DFT results

| Crystal | Space group | Case | Method | Remark | Result | experiment |
|---|---|---|---|---|---|---|
| rocksalt PbTe | No. 225 | interstitial lead, at the defect's most favorable μ limit | r2SCAN+rVV10 with HSE06 band edges | further charges may be stable | E$_{form}$ (E$_{F}$ at midgap) 1.70 eV | - |
| moskvinite-(Y) (KNa$_{2}$YSi$_{6}$O$_{15}$) | - | fluorine substituting for oxygen, lattice site 16j, frac. coords. 0.19 0.09 0.08, grown under conditions where the defect forms most readily | r2SCAN with HSE06 band edges | - | E$_{f}$(q = +1, E$_{F}$ = E$_{VBM}$) -3.21 eV; E$_{f}$(q = 0, E$_{F}$ = E$_{VBM}$) 2.56 eV; E$_{f}$(q = -1, E$_{F}$ = E$_{VBM}$) 7.32 eV | - |
| (31$\bar{1}$)-oriented Ba$_{2}$BiCu$_{2}$S$_{5}$ surface | No. 12 | Cu termination above Ba | r²SCAN | - | out-of-plane displacement of outer copper atoms (positive away from the slab centre) -0.61 Å | - |
| (101)-oriented Ba$_{3}$Al$_{2}$As$_{4}$ surface | No. 62 | 2 Ba termination above BaAs | r2SCAN+rVV10 | - | E − E$_{VBM}$ of occupied surface states 0.13 eV; isotropic surface stress f (tensile positive) 0.5 N/m | - |
| 4H-SiC | No. 186 | oxygen–phosphorus defect pair (O$_\text{C}$–P$_\text{C}$) | r²SCAN | - | transition level (3+/+) above E$_{v}$ 0.87 eV | - |
| Ba$_{4}$Nb$_{0.5}$Ta$_{1.5}$O$_{9}$ | No. 176 | random solid solution | HSE06 | - | bandgap to the zone-center conduction band edge 5.61 eV | - |
| ilmenite-type TiSnO$_{3}$ | No. 148 | fluorine substituting for oxygen | r2SCAN+rVV10 with HSE06 band edges | - | donor level (+/0) above E$_{v}$ 1.24 eV; donor level (+/0) below E$_{c}$ 0.65 eV | - |
| Ba$_{2}$TiO$_{4}$ | No. 14 | carbon substituting for oxygen, on the 4e position, fractional coordinates 0.14, 0.68, 0.64 | r2SCAN with HSE06 band edges | further charges may be stable | double acceptor level (-/2-) above E$_{v}$ 4.03 eV; double acceptor level (-/2-) below E$_{c}$ 1.70 eV | - |
| Tl2(IO3)3 | P-1 | O vacancy, site 2i at 0.41 0.2 0.41, in equilibrium with the phases into which the crystal would decompose | r2SCAN with HSE06 band edges | further charges may be stable; From another starting structure this defect rearranged the whole cell, so a lower form exists, its energies are upper limits, and its levels may be wrong | E$_{f}$(q = +2, E$_{F}$ = E$_{VBM}$) -0.99 eV; E$_{f}$(q = +1, E$_{F}$ = E$_{VBM}$) 0.38 eV; E$_{f}$(q = 0, E$_{F}$ = E$_{VBM}$) 1.39 eV | - |
| ZnInGaO$_{4}$ | No. 160 | sodium substituting for zinc | DD-RSH-CAM | further charges may be stable | 0–0 transition energy for electron capture starting from charge state 0 2.52 eV; lattice relaxation energy for electron capture by the 0 charge state 1.33 eV; avg. phonon energy (e⁻ capture at q = 0) 47 meV; lower-bound estimate of the Huang–Rhys parameter S for electron trapping in charge state 0 28.5; classical NMP barrier (e⁻ capture, initial charge state 0) 0.27 eV; peak emission energy E$_{em}$ for electron capture at charge 0 (if radiative) 1.19 eV | - |
| (010)-oriented BaMgTe$_{2}$O$_{7}$ surface | No. 40 | Ba termination above 2 O | r²SCAN | - | out-of-plane displacement of outer barium atoms (positive away from the slab centre) -0.50 Å | - |
| (001)-oriented Ge-III surface | - | Ge termination above Ge, from the bulk band edges | r²SCAN | - | ionisation energy 5.23 eV | Ge (Fd-3m): ionisation energy 4.8 eV (vacuum-cleaved surface) |